crystal  space group  functional  highest Γ-point phonon frequency of the simulation cell [cm⁻¹]  energy of mixing ΔE_mix (reference states: CuSi2P3 and LiSi2P3, both in space group Imm2) [meV atom⁻¹]
LiCuSi4P6  #8  r²SCAN  529.1  5.676